Computed values

4H-silicon carbide (P63mc), Nb substitutional on C, site 2a, first coordination shell 4 × Si, average site–Si distance 1.89 Å by HSE06 hybrid DFT → d_min(Nb–Si), q = 0 2.25 Å, displacement of Nb from the lattice site in charge state 0 1.02 Å, d_min(Nb–C), q = -1 2.25 Å, displacement of Nb from the lattice site in charge state -1 1.00 Å
ordered Ge0.25Si0.75 (P-4m2), Nb substitutional on Si, ordered alloy, host site 2g (neighbors: 2 × Si, 2 × Ge, ⟨d⟩ = 2.38 Å) by DD-RSH-CAM → d_min(Nb–Si), q = +1 2.45 Å, displacement of Nb from the lattice site in charge state +1 0.90 Å, d_min(Nb–Si), q = 0 2.46 Å, displacement of Nb from the lattice site in charge state 0 0.52 Å, d_min(Nb–Si), q = -1 2.49 Å, displacement of Nb from the lattice site in charge state -1 0.02 Å